## RbGa3O5 in P212121
derived from the study of a defect (r²SCAN, against HSE06's band edges), and from the study of self-trapping (r²SCAN, with the carrier's self-interaction removed) results
cost of replacing a hole by a proton: -1.55 eV

## weberite-type Y3TaO7 in C2221
derived from the study of a defect (r²SCAN, against HSE06's band edges), and from the study of self-trapping (r²SCAN, with the carrier's self-interaction removed) results
cost of replacing a hole by a proton: -1.14 eV

## N-phase sodium niobate
derived from the study of a defect (r²SCAN, against HSE06's band edges), and from the study of self-trapping (r²SCAN, with the carrier's self-interaction removed) results
cost of replacing a hole by a proton: -1.65 eV

## LiGaZrSn2Ta2O13 in C2221
derived from the study of a defect (r²SCAN, against HSE06's band edges), and from the study of self-trapping (r²SCAN, with the carrier's self-interaction removed) results
cost of replacing a hole by a proton: -1.67 eV

## Rb2TiO3 (rubidium metatitanate) in Cmce
derived from the study of a defect (r²SCAN, against HSE06's band edges), and from the study of self-trapping (r²SCAN, with the carrier's self-interaction removed) results
cost of replacing a hole by a proton: -1.30 eV

## BaSb2O6 (barium antimonate) in P-31m
derived from the study of a defect (r²SCAN, against HSE06's band edges), and from the study of self-trapping (r²SCAN, with the carrier's self-interaction removed) results
cost of replacing a hole by a proton: -1.39 eV

## orthorhombic calcium titanate
derived from the study of a defect (r²SCAN, against HSE06's band edges), and from the study of self-trapping (r²SCAN, with the carrier's self-interaction removed) results
cost of replacing a hole by a proton: -1.27 eV

## La3TaO7 in Pnma
derived from the study of a defect (r²SCAN, against HSE06's band edges), and from the study of self-trapping (r²SCAN, with the carrier's self-interaction removed) results
cost of replacing a hole by a proton: -1.39 eV

## LaB3O6 (lanthanum metaborate) in C2/c
derived from the study of a defect (r²SCAN, against HSE06's band edges), and from the study of self-trapping (r²SCAN, with the carrier's self-interaction removed) results
cost of replacing a hole by a proton: -1.25 eV

## MgSc2O4 in Fd-3m
derived from the study of a defect (r²SCAN, against HSE06's band edges), and from the study of self-trapping (r²SCAN, with the carrier's self-interaction removed) results
cost of replacing a hole by a proton: -1.29 eV

## Ca2Sc2O5 in Pbam, point defect H_i
derived from the study of a defect (r²SCAN, against HSE06's band edges), and from the study of self-trapping (r²SCAN, with the carrier's self-interaction removed) results
cost of replacing a hole by a proton: -1.29 eV

## Zn2SiO4 (zinc silicate) in R-3
derived from the study of a defect (r²SCAN, against HSE06's band edges), and from the study of self-trapping (r²SCAN, with the carrier's self-interaction removed) results
cost of replacing a hole by a proton: -1.46 eV

## BaHfGe3O9 in P-6c2
derived from the study of a defect (r²SCAN, against HSE06's band edges), and from the study of self-trapping (r²SCAN, with the carrier's self-interaction removed) results
cost of replacing a hole by a proton: -1.52 eV

## Sc2Mo3O12 (scandium molybdate) in Ia-3d, point defect H_i
derived from the study of a defect (r²SCAN, against HSE06's band edges), and from the study of self-trapping (r²SCAN, with the carrier's self-interaction removed) results
cost of replacing a hole by a proton: -1.91 eV

## cubic sodium tungstate
derived from the study of a defect (r²SCAN, against HSE06's band edges), and from the study of self-trapping (r²SCAN, with the carrier's self-interaction removed) results
cost of replacing a hole by a proton: -1.27 eV

## ordered Hf0.5Ti0.5O2 in C2/c, point defect H_i
derived from the study of a defect (r²SCAN, against HSE06's band edges), and from the study of self-trapping (r²SCAN, with the carrier's self-interaction removed) results
cost of replacing a hole by a proton: -1.54 eV

## LBO (lithium triborate)
derived from the study of a defect (r²SCAN, against HSE06's band edges), and from the study of self-trapping (r²SCAN, with the carrier's self-interaction removed) results
cost of replacing a hole by a proton: -1.21 eV

## monazite-type neodymium vanadate
derived from the study of a defect (r²SCAN, against HSE06's band edges), and from the study of self-trapping (r²SCAN, with the carrier's self-interaction removed) results
cost of replacing a hole by a proton: -1.84 eV

## Pr3ErO6 in R-3, point defect H_i
derived from the study of a defect (r²SCAN, against HSE06's band edges), and from the study of self-trapping (r²SCAN, with the carrier's self-interaction removed) results
cost of replacing a hole by a proton: -1.37 eV

## LiGa2ZrTa3O13 in P21
derived from the study of a defect (r²SCAN, against HSE06's band edges), and from the study of self-trapping (r²SCAN, with the carrier's self-interaction removed) results
cost of replacing a hole by a proton: -1.86 eV

## orthorhombic strontium stannate in Pnma
derived from the study of a defect (r²SCAN, against HSE06's band edges), and from the study of self-trapping (r²SCAN, with the carrier's self-interaction removed) results
cost of replacing a hole by a proton: -1.22 eV

## SiO2 (silica) in Pm-3m
derived from the study of a defect (r²SCAN, against HSE06's band edges), and from the study of self-trapping (r²SCAN, with the carrier's self-interaction removed) results
cost of replacing a hole by a proton: -0.86 eV

## Y3AlO6 in Cmc21
derived from the study of a defect (r²SCAN, against HSE06's band edges), and from the study of self-trapping (r²SCAN, with the carrier's self-interaction removed) results
cost of replacing a hole by a proton: -1.01 eV

## wollastonite (calcium metasilicate) in P-1
derived from the study of a defect (r²SCAN, against HSE06's band edges), and from the study of self-trapping (r²SCAN, with the carrier's self-interaction removed) results
cost of replacing a hole by a proton: -1.12 eV